Computed values

ordered Sn0.25Ge0.125Si0.625 (space group Cm, no. 8) was studied in HSEsol (remark: doubtful: the step to a band edge, which was taken from another method's bands, may not hold here), where its calculated minimum vertical band gap equals 0.245 eV.

Within r2SCAN, TaTi3Si4 (space group Pmmm, no. 47) (at 1.5 GPa) is found to have a maximum first-shell Ta–neighbour separation r_max of 2.881 angstrom and a volume change of -1.047 %.